| crystal | symmetry | system | theory | remark | result |
|---|---|---|---|---|---|
| amorphous In-Ga-Zn oxide (In:Ga:Zn = 2:1:2) | - | 11 O atoms (those within 4 Å of the defect) at an O vacancy holding one H (charge +1; as H on metal; the missing O was bonded to 2 Ga and 1 Zn; nearest metals Ga at 1.8 Å, Zn at 2.1 Å, Ga at 2.3 Å, Zn at 2.9 Å and In at 3.2 Å) | DFT (r2SCAN) | not checked against measurements; a learned potential made the glass; without the cell's charged background, about 0.2 eV higher per unit of positive charge | average O 1s XPS binding-energy shift (initial-state approximation, referenced to the same atoms without the defect) -0.07 eV |
| aqueous conversion of [Ni(C4H4O6)(H2O)5] (octahedral, triplet, ligand bound by 1 carboxyl O, protonated at alcohol O ×2) to [Ni(C4H4O6)(H2O)4] (octahedral, triplet, ligand bound by 2 carboxyl O, protonated at alcohol O ×2) | - | balanced by liquid water; ligand, in any protonation state: L-tartrate | r2SCAN-D4/SMD//B3LYP-D4 with no outer waters | not checked against measurements | ΔG⦵ at 25 °C 9.4 kJ/mol |
| bare W(110) | - | H2 adsorbed, 1.13 nm² cell | r2SCAN+rVV10 | the adsorbed molecule has a nearly broken bond | nearest-neighbour distance from the molecule's H to surface W 1.87 Å; largest relative increase in intramolecular H–H bond length on adsorption 21 %; net QTAIM (Bader) charge of the adsorbed species -0.18 e |
| polar o-HfO2 with 6.25% of the cations replaced by Ti | - | zero external stress, random alloy modelled by one Hf30Ti2O64 SQS | r2SCAN+rVV10 | not checked against measurements | bulk modulus (Voigt–Reuss–Hill average) 214 GPa; GH 118 GPa |
| wurtzite Al0.67Sc0.33N doped with 8.33% B on the cation sites | - | (0001) layer biaxially strained by 0%, one Al28Sc16B4N48 quasirandom cell, no configurational averaging | r2SCAN+rVV10 | this method missed its lab check | εxx^∞ (x ⊥ c) 5.12; out-of-plane optical dielectric constant (parallel to c) 5.35 |
| Si (silicon) | - | Ir_i, charge 0, spin 1/2, about Cs symmetry, nucleus: Si with 1 Ir at 2.33 Å and 4 Si at 2.33 to 2.60 Å, with the most spin | hybrid DFT (HSE06) | the isotropic part lacks core polarization | ²⁹Si Fermi contact term -24.3 MHz; anisotropic part b of the silicon-29 hyperfine interaction (where A∥ = a + 2b) -24.3 MHz |
| adsorbed atomic Cl on clean monoclinic ZrO2(001) | - | coverage of 0.93 nm⁻² | r2SCAN+rVV10 | the surface is metastable, as it has a lower form; a bond of the surface opens | adsorbate net charge from Bader analysis -0.71 e; ΔE_vac on adsorption 0.27 eV; size of the Hirshfeld-partitioned spin moment on the adsorbed species 0.00 Bohr magnetons |
| dissociation of adsorbed cyclo[CH(SiCl2)CHCHCHCH] into adsorbed Cp and SiCl2 on Si-terminated PtSi(011) (lattice parameters b < a < c) | - | - | optB88-vdW//rev-vdW-DF2 | the same calculation in rev-vdW-DF2 missed its lab check | Ea from the adsorbed reactant 1.47 eV |
| bare Mo(110) | - | reaction [C2H5O]* + Ru(EtCp)2 → EtCp* + [C2H5O]Ru(EtCp) (Ru(EtCp)2 = bis(ethylcyclopentadienyl)ruthenium) at a full inhibitor layer of ethanol (bound by EtOH → C2H5O* + ½ H2; 5.9 per nm²), less one molecule per cell,, 1.54 nm² cell | optB88-vdW//r2SCAN+rVV10 | not checked against measurements; a lower path may exist; from a constrained structure, not a true saddle; the reference layer relaxed to a lower form | saddle-point energy relative to the isolated reactants 3.63 eV; activation barrier relative to the adsorbed state 4.44 eV |
| (111)-oriented NiSi2–N–NiSi2 sandwich with Si-terminated CaF2-structure leads and 8 interlayer atoms per nm² | - | stack order from bottom to top, close-packed directions parallel, twin-related electrodes | RPBE | the same calculation in r2SCAN missed its lab check; an idealized interface; the parted faces rebuild; a lower structure may exist | minimum work of separation 1.47 J/m^2 |
| gaseous BCl(AsH3) | - | name: (arsine)chloroboron | ωB97M-V//ωB97X-D3(BJ) | the neutral has a lower form | lowest-energy spin multiplicity 1 |
| unsupported 5-cation-layer (111) slab cleaved from ferroelectric o-HfO2 (Pca21) | - | P along c, adsorption of 2 OH⁻ on the P+ surface and 2 H⁺ on the P− surface per 45 Å² | PBEsol on r2SCAN+rVV10 geometries | not checked against measurements; sensitive to the arrangement of H | vacuum level difference between the polar faces (positive minus negative) 0.06 eV |
| bulk ZrF4 | C2/c | etch reaction ZrF4(s) + 2 C2H6(g) → ZrF2(C2H5)2(g) + 2 HF(g) | r2SCAN+rVV10 | - | energy change of the overall reaction per etched atom 7.56 eV |
| the head-to-tail 90° domain wall on (011) in polar orthorhombic (Pca21) Hf0.5Zr0.5O2 | - | a twin that exchanges b and c, by the operation (-a,c,b), cations ordered in planes that alternate along a | r2SCAN+rVV10 | - | mean Hf bond length in the bulk-like region of a domain 2.144 Å; mean Zr bond length in the bulk-like region of a domain 2.159 Å; average length of the bonds formed by Zr at the domain boundary 2.184 Å; average length of the bonds formed by Hf at the domain boundary 2.144 Å; d_mean(Hf) at the domain-wall-motion transition state 2.169 Å; d_mean(Zr) at the domain-wall-motion transition state 2.191 Å |
| bare InAs(111)B surface in its (2×2) phase | - | reaction H2S(g) → SH* + H* (dissociative adsorption) at two atoms of one trimer (bare As and bare As), in-plane supercell area 1.92 nm² | rev-vdW-DF2//r2SCAN+rVV10 | r2SCAN+rVV10 missed its lab check on barriers; other bonds change too | activation energy of the reverse reaction 0.19 eV |
| step in which adsorbed RuOF4 and adsorbed H react to give adsorbed RuOF3 and adsorbed HF on Ru(0001) | - | - | rev-vdW-DF2 | this method puts whole depositions too far uphill | surface reaction energy ΔE, each adsorbate in its own cell 0.38 eV |
| Hf0.5Zr0.5O2 in space group Pca2₁ (No. 29) | - | (111) layer biaxially strained by +2%, one Hf16Zr16O64 quasirandom cell, no configurational averaging | r2SCAN+rVV10 | - | ρ 8.083 g/cm^3; effective polar phonon wavenumber 287 cm-1 |
| Ag(111) substrate with a pseudomorphic Au coating | - | 3 monolayers | r2SCAN+rVV10 | - | Φ 5.26 eV; shortest distance between the first layer and substrate Ag atoms 2.89 Å; QTAIM (Bader) charge per atom of the first layer -0.08 e; absolute Hirshfeld spin moment per atom of the top layer 0.00 Bohr magnetons; d-band centre of the outermost atomic layer, referenced to the Fermi energy -3.62 eV |
| lone Al adatom on stepped Cu(111) at the B step (triangular microfacet) | - | - | r2SCAN+rVV10 | the adatom is metastable, as it's lower once it enters or rearranges the surface | total-energy difference, adatom at the base of the step minus adatom on the terrace -0.885 eV |
| Ca + Bi system (two neutral atoms in free space) | - | lowest state found, head-on (180° c.m. scattering), c.m. energies | scalar-relativistic MP2 | not checked against measurements; lacks spin-orbit coupling, which matters here | classical turning point at 3 eV 2.141 Å; classical turning point at 10 eV 1.825 Å; classical turning point at 30 eV 1.519 Å; classical turning point at 100 eV 1.190 Å |
| C2H6* on Rh(111) | - | - | r2SCAN+rVV10//rev-vdW-DF2 | the same calculation in rev-vdW-DF2 missed its lab check; the slab's lower magnetic state isn't used | E_ads (negative if bound) -0.40 eV; formation energy (reference species: CH4(g), H2(g)) 0.40 eV |
| wurtzite AlN with Sc on 25% of the cation sites, with the dopants filling adjacent basal planes in turn | - | stress-free, Al36Sc12N48 cell | DFT (r2SCAN) | - | cell length a 3.197 Å; cell length c 5.135 Å |
| SiO2-covered Si(001) (model #3) | - | Si atom (bonded to 3 Si at 2.34 to 2.35 Å; 0.0 Å from the defect's centre; 0.7 Å into the Si from the interface) at a Si dangling bond (backed by three Si, a model of the Pb1 centre) (charge -1; 0.7 Å into the Si from the interface) in a stack | HSE06 ΔSCF | atoms' shifts narrowly missed their lab check; one small model of the interface; the frozen core made Si's shifts 12% too large in test molecules | Si 2p XPS chemical shift from the mean binding energy inside the defect-free silicon -1.70 eV |
| AlN(0001) with θ(NH2) = 0.75 and θ(NH3) = 0.25 per top-layer Al atom | - | reaction NH2* + aniline → NHPh* + NH3, in-plane cell area 1.00 nm² | optB88-vdW//r2SCAN+rVV10 | not checked against measurements; other bonds change too; the polar slab has an unscreened field | ΔEr for non-interacting reactants going to non-interacting products 0.31 eV; by-product desorption energy 0.36 eV |